clean tungsten (110) surface, reaction [C3H7O]* + HfCl4 → Cl* + [C3H7O]HfCl3 at a full inhibitor layer of isopropanol (bound by iPrOH → C3H7O* + ½ H2; 4.0 per nm²), surface cell area 1.48 nm²
functional: optB88-vdW//r2SCAN+rVV10
remark: not checked against measurements; the separated products may be too high
overall reaction energy, separated reactants to separated products: -0.19 eV

reaction Mo((CH3)3CNH)((CH3)3CN)(NH2)* → Mo((CH3)3CNH2)((CH3)3CN)(NH)* on Mo/N-terminated β-Mo2N(001)
functional: rev-vdW-DF2
remark: this method puts whole depositions too far uphill; the program warned about an electronic state
energy of reaction with all species adsorbed separately: 0.82 eV

SiH₃SiH* → SiH₃* + SiH* step on the Si-terminated IrSi(011) surface, indexed with b < a < c
functional: optB88-vdW//rev-vdW-DF2
remark: not checked against measurements
energy of reaction with all species adsorbed separately: -0.72 eV

Ir(111): cyclo[C(CH₂)CHCHCHCH]* → cyclo[C(CH)CHCHCHCH]* + H*
functional: rev-vdW-DF2
remark: not checked against measurements
energy of reaction with all species adsorbed separately: 0.59 eV

CH₃O* dissociation to CH₃* + O* on the CoAl(110) surface exposing both Al and Co
functional: RPBE//rev-vdW-DF2
remark: not checked against measurements
energy of reaction with all species adsorbed separately: -0.53 eV

the reaction cyclo[C(CH2CH3)CH2CH2CH2CHCH]* → cyclo[C(CH2CH3)CH2CH2CHCHCH]* + H* on Ru(10-11)
functional: optB88-vdW//rev-vdW-DF2
remark: not checked against measurements
energy of reaction with all species adsorbed separately: -0.50 eV

the reaction SiH2F2* → SiH2F* + F* on Mo(321)
functional: rev-vdW-DF2
remark: not checked against measurements
energy of reaction with all species adsorbed separately: -1.13 eV

reaction SiF* + H* → HF* + Si* on Si/Ti-terminated Ti5Si3(0001)
functional: optB88-vdW//rev-vdW-DF2
remark: not checked against measurements; the program warned about an electronic state
energy of reaction with all species adsorbed separately: 2.19 eV

reaction SiClI3* → SiClI2* + I* on Si-terminated ZrSi2(021) (axes c < a < b)
functional: rev-vdW-DF2
remark: not checked against measurements
energy of reaction with all species adsorbed separately: -1.75 eV

surface reaction SiF₂_ad → SiF_ad + F_ad on Si-precovered, Si-terminated C54-TiSi₂(111) (17.6 Si_ad nm⁻²), supercell area of 1.36 nm²
functional: r2SCAN+rVV10//rev-vdW-DF2
remark: not checked against measurements; the surface itself rearranges; the layer rearranges into a lower form than its reference; the layer has a lower arrangement that the search missed; the search may have missed a lower arrangement of the layer
energy of reaction with all species adsorbed separately: 0.22 eV

fragmentation Ta(CH₃O)₃(a) → Ta(CH₃O)₂(a) + CH₃O(a) on (101̄1)-oriented ε-TaN with nitrogen termination
functional: optB88-vdW//rev-vdW-DF2
remark: this method puts whole depositions too far uphill
energy of reaction with all species adsorbed separately: -0.39 eV

β-Si₃N₄(101̄0) terminated with 4.5 NH₂/nm² and 4.5 NH/nm², etch step (*N)2SiF2 + HF(g) + NH3(g) → (*N)SiF3 + *NH + NH3(g) (HF breaking the Si-N back bond, with NH3 as the proton's relay; once the site has reacted with 1 HF), 1.32 nm² supercell
functional: RPBE//r2SCAN+rVV10
remark: not checked against measurements; other bonds change too
ΔE_rxn (separated reactants → separated products, most favourable site found): -0.78 eV

elementary step CH₂NCH₂* → CH₂N* + CH₂* on HfN(100) with mixed Hf/N termination
functional: r2SCAN+rVV10//rev-vdW-DF2
remark: not checked against measurements; the program warned about an electronic state
energy of reaction with all species adsorbed separately: 0.12 eV

TiN(111) with a full monolayer of O at the next-layer N lattice sites and 1/3 ML H bonded to O, reaction O-H* + Zr(NMe2)4 → O-Zr(NMe2)3* + HNMe2 (Zr(NMe2)4 = tetrakis(dimethylamido)zirconium), surface cell area 0.93 nm²
functional: rev-vdW-DF2//r2SCAN+rVV10
remark: not checked against measurements
overall reaction energy, separated reactants to separated products: -1.72 eV

a-Al₂O₃ slab with 7.2 surface OH per nm², reaction PCl3 → PCl2* + Cl*, surface cell area 1.11 nm²
functional: rev-vdW-DF2//r2SCAN+rVV10
remark: not checked against measurements; one patch of a glass that a learned potential made; other bonds change too; the slab has a lower form
ΔEr for forming the adsorbed products from the non-interacting reactants, with the surface annealed: -0.86 eV

AlCl₂F* dissociation to AlClF* + Cl* on the RhAl(110) surface exposing both Al and Rh
functional: RPBE//rev-vdW-DF2
remark: this method puts whole depositions too far uphill
energy of reaction with all species adsorbed separately: -0.06 eV

surface reaction CH₂CH(ad) → CH₂(ad) + CH(ad) on Si-terminated MoSi₂(101̄1) (hexagonal phase)
functional: optB88-vdW//rev-vdW-DF2
remark: not checked against measurements
energy of reaction with all species adsorbed separately: -0.10 eV

otherwise clean Si(001)-2×1, with its top two layers of Ge, reaction Cl* + H* → HCl(g) (recombinative desorption) at neighbouring atoms of two dimers in one row (Ge-Cl and Ge-H), 2.36 nm² supercell
functional: HSE06-D3(BJ)//r2SCAN+rVV10
remark: not checked against measurements; a state with two lone dangling bonds may have a lower, spin-polarized form
reaction energy to the separated products: 1.66 eV
surface reaction energy excluding product desorption: 1.24 eV
energy needed to release the adsorbed product into the gas phase: 0.42 eV

a-HfO₂ slab with 6.7 surface OH per nm², reaction O-H* + Hf(NMe2)4 → O-Hf(NMe2)3* + HNMe2 (Hf(NMe2)4 = tetrakis(dimethylamido)hafnium) at a full inhibitor layer of methanesulfonic acid (bound by MeSO3H + OH* → CH3SO3* + H2O; 4.2 per nm²), less one molecule per cell,, surface cell area 1.19 nm²
functional: r2SCAN+rVV10
remark: not checked against measurements; one patch of a glass that a learned potential made; the reference layer relaxed to a lower form
reaction energy from the separated reactants to the adsorbed products: -0.69 eV

reaction Ti(CH3CH(CH2)CH3)CpCl2* → Ti(CH3C(CH2)CH3)CpCl2* + H* on Al-terminated γ-TiAl(110)
functional: r2SCAN+rVV10//rev-vdW-DF2
remark: this method puts whole depositions too far uphill; the slab's lower magnetic state isn't used
energy of reaction with all species adsorbed separately: 0.18 eV

reaction SiH₂N(CH₃)₂* → SiHN(CH₃)₂* + H* on Ru/Si-terminated CsCl-type RuSi(110)
functional: RPBE//rev-vdW-DF2
remark: not checked against measurements
energy of reaction with all species adsorbed separately: 0.18 eV

the reaction CH3CNHC* → CH3CNC* + H* on Rh(111)
functional: rev-vdW-DF2
remark: not checked against measurements
energy of reaction with all species adsorbed separately: 0.09 eV

reaction Co(cyclo[CCHCHCHCH])(CO)2* → Co(CO)2* + cyclo[CCHCHCHCH]* on Co/Si-terminated CoSi(100)
functional: rev-vdW-DF2
remark: this method puts whole depositions too far uphill
energy of reaction with all species adsorbed separately: 0.09 eV

clean cobalt (0001) surface, reaction CoCp2 → C10H9Co* + H* (by C-H scission; CoCp2 = bis(cyclopentadienyl)cobalt) at a full inhibitor layer of (dimethylamino)trimethylsilane (bound by SiMe3(NMe2) → SiC5H14N* + ½ H2; 2.0 per nm²), surface cell area 1.47 nm²
functional: r2SCAN+rVV10
remark: not checked against measurements; its electronic state is in doubt; the inhibitors move aside, over an unknown barrier
reaction energy from the separated reactants to the adsorbed products: -0.78 eV

otherwise clean Ge(001)-2×1 with its in-plane lattice constant strained by −1.5%, reaction Cl* + H* → HCl(g) (recombinative desorption) at neighbouring atoms of two dimers in one row (Ge-Cl and Ge-H), 2.48 nm² supercell
functional: rev-vdW-DF2//r2SCAN+rVV10
remark: not checked against measurements
reaction energy to the separated products: 1.42 eV
surface reaction energy excluding product desorption: 1.08 eV
energy needed to release the adsorbed product into the gas phase: 0.34 eV

loss of one CH₃CH(CH₂)CH₃ ligand from Ta(CH₃CH(CH₂)CH₃)(CH₃)₃Cl* to form Ta(CH₃)₃Cl* and CH₃CH(CH₂)CH₃* on aluminum-terminated Al₃Ta(110)
functional: r2SCAN+rVV10//rev-vdW-DF2
remark: this method puts whole depositions too far uphill
energy of reaction with all species adsorbed separately: -1.07 eV

surface decomposition of SiHF* to SiF* + H* on the Si termination of tetragonal-phase WSi₂(112)
functional: r2SCAN+rVV10//rev-vdW-DF2
remark: not checked against measurements; the surface itself rearranges
energy of reaction with all species adsorbed separately: -0.20 eV

the reaction SiH2Cl* → SiH2* + Cl* on Si-terminated HfSi(210) (axes b < c < a)
functional: RPBE//rev-vdW-DF2
remark: not checked against measurements
energy of reaction with all species adsorbed separately: -0.49 eV

a-Ta₂O₅ slab with 4.7 surface OH per nm², reaction [C5H7O2]* + Ru(EtCp)2 → EtCp* + [C5H7O2]Ru(EtCp)* (Ru(EtCp)2 = bis(ethylcyclopentadienyl)ruthenium) at a full inhibitor layer of acetylacetone (enol) (bound by Hacac + OH* → C5H7O2* + H2O; 3.1 per nm²), surface cell area 1.27 nm²
functional: HSE06-D3(BJ)//r2SCAN+rVV10
remark: not checked against measurements; one patch of a glass that a learned potential made; the slab has a lower form
reaction energy from the separated reactants to the adsorbed products: 2.70 eV

reaction Al(CH3CH(CH2)CH3)2* → Al(CH3CH(CH2)CH3)* + CH3CH(CH2)CH3* on Al-terminated θ-CuAl2(001)
functional: RPBE//rev-vdW-DF2
remark: this method puts whole depositions too far uphill
energy of reaction with all species adsorbed separately: -0.29 eV

a-InGaZnO₄ slab with 6.9 surface OH per nm², reaction O-H* + Ru(EtCp)2 → O-Ru(EtCp)* + EtCpH (Ru(EtCp)2 = bis(ethylcyclopentadienyl)ruthenium) at a full inhibitor layer of butanethiol (bound by BuSH + OH* → C4H9S* + H2O; 5.2 per nm²), less one molecule per cell,, surface cell area 1.16 nm²
functional: HSE06-D3(BJ)//r2SCAN+rVV10
remark: not checked against measurements; a spectator ligand has slipped on or left its metal; one patch of a glass that a learned potential made; the reference layer relaxed to a lower form; the slab has a lower form
reaction energy from the separated reactants to the adsorbed products: 3.67 eV

Al(111) with 0.9 H per nm² on its terrace, etch step *Al + *H → AlH(g) (the Al is an adatom, and takes H from the terrace), 1.10 nm² cell
functional: r2SCAN+rVV10
remark: not checked against measurements
reaction energy to the separated products: 1.92 eV
reaction energy excluding product desorption: -0.33 eV
energy of the desorbed gaseous product relative to its adsorbed state: 2.25 eV